Calculated properties

GGA-PBEsol run on tetragonal (P42/nmc) HfO₂:Ca with Ca at a cation-site fraction of 3.12% and compensating V_O at an O-site fraction of 1.56%, Hf₃₁CaO₆₃ SQS supercell, one configuration, matched to the polar phase's (111) plane at +1% biaxial strain, own lowest-energy orientation (remark: the same calculation in r2SCAN+rVV10 missed its lab check; the tetragonal cell is distorted, and is tetragonal only on average) finished: average clamped static dielectric constant = 28.0, zero-frequency out-of-plane permittivity, strain-clamped, with the fourfold axis roughly 55° from the film normal = 26.7, lowest principal clamped static permittivity ε^S = 21.5, intermediate principal clamped static permittivity ε^S = 29.4, greatest principal value of the static relative permittivity tensor at zero strain change = 33.2